DFT results

According to transition-state theory on rev-vdW-DF2//r2SCAN+rVV10 (no better than guessing on published processes), the initial uptake of MoCl5 after the inhibitor p-toluidine (100 Pa; a layer with a one-molecule gap in each cell wherever it stays) on uncovered Mo(110) vs. NH$_2$/NH-terminated amorphous Si$_3$N$_4$ (4.3 and 4.3 per nm² respectively) (precursor gas at 10 Pa) (remark: this method missed its lab check on sticking probabilities; first steps on ideal surfaces, not a film's selectivity; one patch of a glass that a learned potential made; the limits are for a further step that takes 1 s or no time; the slab has a lower form; this approach missed its lab check on selectivity; uptake on Mo(110) may be too high; uptake on Si3N4 may be too high) has a lower limit of log10 of the uptake rate on Mo(110) over that on Si3N4 (550 °C) of 0.4 and a upper limit of log10 of the uptake rate on Mo(110) over that on Si3N4 (550 °C) of 1.4.